Calculated properties

Q: What does rev-vdW-DF2 give for substitutional Rh at the Cu site 3.5 Å below the Al-terminated θ-CuAl2(001) surface?
A: The height of Rh above the clean surface's top atoms is -3.41 Å, the displacement of Rh from the lattice site is 0.06 Å, the distance from Rh to the nearest Al is 2.54 Å, the distance from Rh to the nearest Cu is 2.54 Å, the Bader charge of Rh is -3.29 e and the largest displacement of a host atom is 0.20 Å.

Q: What does rev-vdW-DF2 give for Rh_Si in TiSi2(111) (C54 phase, Si termination, depth 0.6 Å) (cell edges a₀ < b₀ < c₀, Rh sits off the site in the optimized structure) (remark: the clean surface is partly reconstructed; metastable, as a structure with a displaced host atom lies lower)?
A: The height of Rh above the clean surface's top atoms is -1.66 Å, the displacement of Rh from the lattice site is 1.07 Å, the distance from Rh to the nearest Si is 2.27 Å, the distance from Rh to the nearest Ti is 2.56 Å, the Bader charge of Rh is -1.66 e and the largest displacement of a host atom is 0.32 Å.